{"compound": "LaYAlGaO6", "space_group": "R3, #146", "system": "+3% biaxial strain in the (0001) plane", "method": "PBE0@PBE", "calculated band gap [eV]": 6.11}
{"compound": "L21 YCu2In", "method": "PBE+U", "calculated band gap [eV]": 0.00}
{"compound": "rock-salt PbTe", "space_group": "Fm-3m, #225", "experiment": "band gap 0.3 eV (298 K)", "method": "LDA+SOC", "calculated band gap [eV]": 0.17}
{"compound": "ScFe6Sn6", "space_group": "P6/mmm, #191", "method": "r2SCAN", "calculated band gap [eV]": 0.00}
{"compound": "Ge5S2Se3", "space_group": "C2/m, #12", "method": "PBEsol", "calculated band gap [eV]": 0.00}
{"compound": "Y3AlO6", "space_group": "Cm, #8", "system": "-2.4% biaxial strain in the (001) plane", "method": "HSE06@PBE", "calculated band gap [eV]": 5.69}
{"compound": "MgGeO2", "space_group": "P4mm, #99", "method": "GW (G₀W₀@PBE)", "calculated band gap [eV]": 2.58}
{"compound": "ScCuH2F2", "space_group": "R3m, #160", "method": "rev-vdW-DF2", "calculated band gap [eV]": 0.00}
{"compound": "Rb2PbCl6", "space_group": "Fm-3m, #225", "method": "PBEsol+D3(BJ)", "calculated band gap [eV]": 1.01}
{"compound": "BiSbTe3", "system": "freestanding sheet, +0.5% biaxial strain in its plane", "method": "HSE06@PBE", "calculated band gap [eV]": 1.14}
{"compound": "MgSn5O6", "space_group": "Cm, #8", "system": "+2.4% uniaxial strain along [010], other dimensions held", "method": "PBE", "calculated band gap [eV]": 1.31}
{"compound": "tetragonal ZrO2", "system": "+1.2% uniaxial strain along [001]", "experiment": "unstrained ZrO2 (tetragonal, P42/nmc): band gap 5.8 eV", "method": "GLLB-SC", "calculated band gap [eV]": 7.29}
{"compound": "α-Li3N", "system": "-1.5% biaxial strain in the (10-10) plane", "experiment": "unstrained Li3N (P6/mmm): band gap 2.2 eV (300 K)", "method": "PW91", "calculated band gap [eV]": 1.21}
{"compound": "PtSi", "space_group": "P63/mmc, #194", "system": "at 12 GPa", "experiment": "PtSi (phase not stated) at ambient pressure: band gap 0 eV (metallic, no gap)", "method": "r2SCAN", "calculated band gap [eV]": 0.00}
{"compound": "MgZnGe2O6", "space_group": "R3", "system": "on the lattice of MgZnSn2O6", "method": "HSE03", "calculated band gap [eV]": 2.97}
{"compound": "IrMoO5", "space_group": "Amm2, #38", "system": "+3% biaxial strain in the (001) plane, other dimensions held", "method": "PBE", "calculated band gap [eV]": 0.00}